rev-vdW-DF2//r2SCAN+rVV10 run on periodic bulk crystal of ZnCl2 in Pna21, etch reaction ZnCl2(s) + 2 C2H6(g) → Zn(C2H5)2(g) + 2 HCl(g) (remark: only r2SCAN+rVV10 has a lab check's verdict) finished: net reaction energy per atom removed = 4.42 eV
ωB97M-V//r2SCAN+rVV10 run on a-SiO2 (4.1 OH/nm²), inhibitor layer of butylamine (bound by BuNH2 + OH* → C4H10N* + H2O), A = 1.45 nm² per cell (remark: r2SCAN+rVV10 missed its lab check on layers' densities and losses; one patch of a glass that a learned potential made; the full layer is unfavourable at 200 °C and 100 Pa; the slab has a lower form; this layer may not form) finished: incremental reaction energy per molecule from 2.8 to 3.4 molecules per nm² = 0.22 eV, incremental reaction energy per molecule from 3.4 to 4.1 molecules per nm² = 0.77 eV